Calculated properties

interstitial F at the coincidence interface of Si-terminated CoSi2(111) with two sheets of graphene, most stable site, one solute atom per 1.10 nm², matched at 3:7 surface cells, rotated by 10.9°, graphene strained by 0.1% and 0.1%
functional: r²SCAN+rVV10
remark: an idealized interface, with no sites tried inside the graphene
nearest Si neighbour distance from the F solute: 1.67 Å
nearest Co neighbour distance from the F solute: 2.11 Å
Bader partial charge of the F impurity atom: -0.88 e
Voronoi volume of the F solute: 16.9 Å³

fluorine at the coincidence-lattice interface of iridium (111) with the (0001) face of β-phase Si3N4, energetically preferred site, 1.60 nm² of interface per solute atom, 25:3 surface cells matched at 30°, mismatch strain of 3.2% and 3.2% taken up by Si3N4
functional: DFT-r2SCAN
remark: an idealized interface, with no sites tried inside the Si3N4
nearest Si neighbour distance from the F solute: 1.63 Å
Bader partial charge of the F impurity atom: -0.91 e
Voronoi volume of the F solute: 15.0 Å³

B20-structured CoSi(001) / TiN(111) (N-terminated) coincidence interface containing interstitial F, energetically preferred site, 1.15 nm² of interface per solute atom, 6:15 surface cells matched at 0°, mismatch strain of 1.5% and -2.4% taken up by TiN
functional: DFT-r2SCAN
remark: an idealized interface, with no sites tried inside the TiN; may not be fully relaxed; the host has moments that may be an artifact; the interface was relaxed in a higher electronic state
nearest Si neighbour distance from the F solute: 1.88 Å
nearest Co neighbour distance from the F solute: 2.13 Å
nearest N neighbour distance from the F solute: 2.39 Å
Bader partial charge of the F impurity atom: -0.85 e
magnetic moment of the F solute (Hirshfeld): 0.01 μB
Voronoi volume of the F solute: 10.2 Å³

fluorine at the coincidence-lattice interface of molybdenum (110) with the (0001) face of β-phase Si3N4, energetically preferred site, 1.05 nm² of interface per solute atom, 15:2 surface cells matched at 19.5°, mismatch strain of 3.6% and 1.5% taken up by Si3N4
functional: DFT-r2SCAN
remark: an idealized interface, with no sites tried inside the Si3N4; a lower, rearranged form isn't counted
nearest Si neighbour distance from the F solute: 1.71 Å
nearest Mo neighbour distance from the F solute: 2.33 Å
Bader partial charge of the F impurity atom: -0.87 e
Voronoi volume of the F solute: 15.1 Å³

interstitial F at the coincidence interface of B20 CoSi(001) with O-terminated α-quartz SiO2(0001), energetically preferred site, 1.54 nm² of interface per solute atom, 8:7 surface cells matched at 0°, mismatch strain of 2.9% and 1.8% taken up by SiO2
functional: DFT-r2SCAN
remark: an idealized interface, with no sites tried inside the SiO2; the partner has distorted; may not be fully relaxed; the host has moments that may be an artifact; the interface was relaxed in a higher electronic state
nearest Si neighbour distance from the F solute: 1.63 Å
Bader partial charge of the F impurity atom: -0.89 e
magnetic moment of the F solute (Hirshfeld): 0.01 μB
Voronoi volume of the F solute: 16.1 Å³